Calculated properties

HSE06 hybrid DFT gives a vanadium substitutional on In (6-fold site) in In3S4 (I41/amd) (1/12 substitution) a largest single-site spin moment (m_max) of 2.415 μ_B.
DFT (PBEsol) predicts that the (100) surface of Zr2PdAl2 (P4/mbm) (19.4 Å film) has a density of states within about 0.2 eV of the Fermi energy of 0.607 states/eV per atom.
PET-MAD-S 1.6 (machine-learned potential) predicts that Ag8Cu (P-1) has a cell volume per atom of 16.8 Å³/atom.
HSE06 hybrid DFT gives neutral V_Se (next to 6 Pb) in Pb5SnS4Se2 (Pm) (24-atom simulation cell) a computed energy of the lowest unoccupied state relative to the highest occupied state of 0.139 eV.